Calculated properties

When neutral mercury on the cadmium site (HgCd) (site 3 of 5) in Cd$_{5}$Hg$_{2}$ZnS$_{8}$ [P1] (supercell size: 32 atoms) is calculated with evGW0@r2SCAN, the calculated widest gap near the Fermi level is 1.400 eV and the calculated gap between filled and empty levels is 1.400 eV.

We ran PBEsol on a neutral sulfur-site vacancy (VS) in a sheet of HfTiSSe$_{3}$ (supercell size: 36 atoms) and found that its calculated widest gap near the Fermi level is 0.218 eV and its calculated gap between filled and empty levels is 0.000 eV.

When iridium incorporated on the arsenic sublattice (IrAs) in CaIn$_{2}$As$_{2}$O$_{7}$ [R32] (on 1 of 6 sublattice sites) is calculated with DD-RSH-CAM+SOC, the calculated widest gap near the Fermi level is 4.963 eV and the calculated gap between filled and empty levels is 4.963 eV.

When Ba$_{2}$LaNbO$_{6}$ [I4/m] is calculated with DD-RSH-CAM, the calculated widest gap near the Fermi level is 5.784 eV and the calculated gap between filled and empty levels is 5.784 eV.

We ran HSE06 on Cd$_{7}$S$_{4}$Se$_{2}$Te [R3m] and found that its calculated widest gap near the Fermi level is 0.641 eV and its calculated gap between filled and empty levels is 0.641 eV.

When copper incorporated on the magnesium sublattice (CuMg) (site 3 of 3) in Mg$_{3}$Cd$_{2}$Zn$_{2}$O$_{7}$ [Cm] (on 1 of 9 sublattice sites) is calculated with PBEsol, the calculated widest gap near the Fermi level is 0.220 eV and the calculated gap between filled and empty levels is 0.220 eV.

We ran DD-r2SCANH on WAlO$_{4}$ [C2/m] and found that its calculated widest gap near the Fermi level is 2.851 eV and its calculated gap between filled and empty levels is 2.851 eV.

We ran LAK on a neutral O vacancy (site 1 of 10) in Ta3NbO10 [P1] (28-atom cell) and found that its calculated widest gap near the Fermi level is 2.074 eV and its calculated gap between filled and empty levels is 1.338 eV.

We ran rev-vdW-DF2 on arsenic incorporated on the oxygen sublattice (AsO) in O1-NiO$_{2}$ [P$\bar{3}$m1] (on 1 of 18 sublattice sites) and found that its calculated widest gap near the Fermi level is 0.231 eV and its calculated gap between filled and empty levels is 0.000 eV.

We ran HSE06 on Fe substituting for Se (site 2 of 2) in β-SeO2 [Pmc21] (1 in 8) and found that its calculated widest gap near the Fermi level is 2.312 eV, its calculated gap between filled and empty levels is 2.312 eV, its net spin moment of the cell is 4 μB and its largest spin moment on one atom is 3.335 μB.

We ran BEEF-vdW on Sc$_{2}$SiO$_{5}$ [I4$_{1}$/amd] and found that its calculated widest gap near the Fermi level is 2.769 eV and its calculated gap between filled and empty levels is 2.769 eV.

We ran revPBE0 on niobium incorporated on the vanadium sublattice ($\mathrm{Nb_{V}}$) in trirutile Ta$_{2}$VO$_{6}$ (on 1 of 4 sublattice sites) (remark: not the ground state) and found that its calculated widest gap near the Fermi level is 0.339 eV, its calculated gap between filled and empty levels is 0.000 eV, its net spin moment of the cell is 8 μB and its largest spin moment on one atom is 2.373 μB.